DFT results

| Crystal | Symmetry | System | Theory | E_vac − E_VBM [eV] | measured |
|---|---|---|---|---|---|
| Ba(SCN)2 (barium thiocyanate) | C2/c, no. 15 | (100) surface, S-terminated, with C beneath, from the bulk band edges | DFT (r2SCAN) | 6.85 | - |
| silver copper vanadium telluride Ag2CuVTe4 | P-42m, no. 111 | (001) surface, terminated by half a layer of Cu, with 2 Te beneath, from the bulk band edges | r²SCAN+rVV10 | 4.45 | - |
| MnSe2O5 | C2/c, no. 15 | (11-1) surface, O-terminated, with Se beneath, from the bulk band edges | r²SCAN+U | 5.49 | - |
| indium titanium vanadium fluoride InTiVF6 | C2/c, no. 15 | (001) surface, terminated by half a layer of In, with 3 F beneath, from the bulk band edges | r²SCAN+U | 4.28 | - |
| BaAg2SnSe2S2 | C2 | (100) surface, ending in Ag over SeS, from the bulk band edges | hybrid DFT (HSE06) | 4.96 | - |
| beta-NiB4O7 | - | (010) surface, O-terminated, with 2 B (out of B2O4), Ni, 4 O (out of B2O4) and 2 O beneath, from the bulk band edges | r²SCAN+U | 6.73 | - |
| Mg5SeS4 | I4/mmm, no. 139 | (001) surface, MgSe-terminated, with MgS beneath, from the bulk band edges | DFT (r2SCAN) | 5.82 | - |
| Cs2TeO4 (cesium tellurate) | Pnma, no. 62 | (010) surface, O-terminated, with Cs2TeO2 beneath, from the bulk band edges | DFT (r2SCAN) | 6.74 | - |
| Zn2Fe2OTe3 | P-4m2, no. 115 | (001) surface, terminated by half a layer of Te, with Zn beneath, from the bulk band edges | hybrid DFT (HSE06) | 5.23 | - |
| Cs2U2O7 (cesium diuranate) | C2/m, no. 12 | (001) surface, Cs-terminated, with O beneath, from the bulk band edges | hybrid DFT (HSE06) | 4.98 | - |
| SrZn2N2 | P-3m1 | (0001) surface, ending in Zn over N, from the bulk band edges | hybrid DFT (HSE06) | 4.41 | - |
| NaCl-type cesium fluoride | - | (110) surface, CsF-terminated, with CsF beneath, from the bulk band edges | hybrid DFT (HSE06) | 6.79 | - |
| AgPb4O4Cl | P4/n, no. 85 | (101) surface, Pb-terminated, with Pb beneath, from the bulk band edges | r²SCAN+rVV10 | 4.99 | - |
| AgC6F5 (pentafluorophenylsilver) | Cmcm, no. 63 | (310) surface, terminated by F (out of C2F2), with F (out of C2F2), C, CF (out of C2F), F, C (out of C2F), F, C2F (out of C2F2), C, 2 Ag, C, C2F (out of C2F2) and C beneath, from the bulk band edges | r²SCAN+rVV10 | 6.60 | - |
| half-Heusler ScNiBi | - | (100) surface, terminated by half a layer of Ni, with ScBi beneath, from the bulk band edges | DFT (r2SCAN) | 3.68 | - |
| CaTiO3 (calcium titanate) | Cmcm, no. 63 | (001) surface, O-terminated, with Ti2O2 beneath, from the bulk band edges | hybrid DFT (HSE06) | 7.26 | - |
| magnesium cadmium telluride MgCd4Te5 | I-4m2, no. 119 | (001) surface, terminated by half a layer of Cd, with Te, Cd, Te and Mg beneath, from the bulk band edges | hybrid DFT (HSE06) | 5.60 | - |
| chalcopyrite zinc tin arsenide | I-42d, no. 122 | (101) surface, terminated by half a layer of As, with Zn beneath, from the bulk band edges | hybrid DFT (HSE06) | 4.88 | - |
| calcium niobium nitride Ca2NbN3 | C2/c, no. 15 | (11-1) surface, terminated by half a layer of Ca2N2, with CaNb beneath, from the bulk band edges | DFT (r2SCAN) | 3.09 | - |
| barium zinc sulfide Ba2ZnS3 | Pnma, no. 62 | (001) surface, Ba-terminated, with S beneath, from the bulk band edges | hybrid DFT (HSE06) | 3.67 | - |
| LiSbF4 (lithium tetrafluoroantimonate) | P2_13, no. 198 | (210) surface, F-terminated, with Sb beneath, from the bulk band edges | hybrid DFT (HSE06) | 7.75 | - |
| alpha-VO(TeO3) | P21/c | (010) surface, ending in O over V, Te and O, from the bulk band edges | hybrid DFT (HSE06) | 7.42 | - |
| ZnS (zinc sulfide) | P3m1, no. 156 | (11-20) surface, ZnS-terminated, with ZnS beneath, from the bulk band edges | hybrid DFT (HSE06) | 6.78 | ZnS (phase not stated): ionisation energy = 7.5 eV |
| hafnium zirconium oxide Hf7ZrO16 | P1, no. 1 | (001) surface, terminated by 2 O, with 2 O, 2 Hf and HfZr beneath, from the bulk band edges | hybrid DFT (HSE06) | 8.64 | - |
| calcium gallium ruthenium oxide Ca2GaRuO6 | P2_1/c, no. 14 | (001) surface, terminated by 2 O, with GaRu beneath, from the bulk band edges | hybrid DFT (HSE06) | 7.07 | - |
| InGa2Cl7 | Pna21 | (010) surface, ending in Cl over half a plane of Cl and Cl, from the bulk band edges | hybrid DFT (HSE06) | 7.36 | - |
| calcite-type cobalt carbonate | - | (01-18) surface, O-terminated, with CoCO beneath, from the bulk band edges | r²SCAN+U | 6.90 | - |
| monoclinic aluminum niobate | C2/m, no. 12 | (001) surface, terminated by 2 O, with Al beneath, from the bulk band edges | DFT (r2SCAN) | 7.58 | - |
| cubic potassium hexabromostannate | Fm-3m, no. 225 | (311) surface, terminated by Br (out of KBr3), with KBr2 (out of KBr3) and Sn beneath, from the bulk band edges | r²SCAN+rVV10 | 6.87 | - |
| CaPtO3 | Cmcm | (130) surface, ending in CaO over 2 O, from the bulk band edges | DFT (r2SCAN) | 4.33 | - |
| barium antimonide Ba5Sb3 | P6_3/mcm, no. 193 | (10-11) surface, terminated by half a layer of Ba, with Sb, Ba, BaSb, Ba, Sb, 2 Ba and Sb beneath, from the bulk band edges | r²SCAN+rVV10 | 2.85 | - |
| AgAlTeSe | I2_12_12_1, no. 24 | (110) surface, AgAlTe2-terminated, with Se beneath, from the bulk band edges | hybrid DFT (HSE06) | 6.06 | - |